the reaction iPr-amd* → CH3CH(CH3)NC(CH3)N* + CH3CHCH3* on Al/Cu-terminated θ-CuAl2(101), iPr-amd: N,N'-diisopropylacetamidinate / rev-vdW-DF2 / N-C bond length in the transition state (breaking bond) 2.51 Å / magnitude of the TS imaginary frequency with the slab atoms held fixed 205 cm-1 / q_Bader(ads) at the TS -1.37 e / ZPE correction to Ea,fwd -0.15 eV